Computed values

r2SCAN gives cubic LiTiRhSn [F-43m, No. 216] a net spin moment of 0.0 Bohr magnetons per atom.
r2SCAN predicts that rhombohedral La2Cu9Zn8 [R-3m, No. 166] has a net spin moment of 0.0 Bohr magnetons per atom.
r2SCAN predicts that triclinic K2Li2SiO4 [P-1, No. 2] has a net spin moment of 0.0 Bohr magnetons per atom.
r2SCAN gives cubic LaNi3N [Pm-3m, No. 221] a net spin moment of 0.0 Bohr magnetons per atom.
r2SCAN predicts that tetragonal NaLaNb2O7 [I-4m2, No. 119] has a net spin moment of 0.0 Bohr magnetons per atom.
r2SCAN gives tetragonal LuBi2O4I [P4/mmm, No. 123] a net spin moment of 0.0 Bohr magnetons per atom.
PBE predicts that orthorhombic BaCoF4 [Cmc21, No. 36] has a net spin moment of 0.0 Bohr magnetons per atom.
r2SCAN predicts that CsDyZnSe3 [Cmcm] (remark: 4f moments left out) has a net spin moment of 0.0 Bohr magnetons per atom.